According to optB86b-vdW, an AbA–BaB–CbC–BaB–AbA-stacked 5-layer MoS₂ (anion positions in capital letters, lowest atomic plane first) (remark: not checked against measurements; this method probably binds layers somewhat too strongly) has an interlayer binding energy E_b per interface of 25.29 meV Å⁻².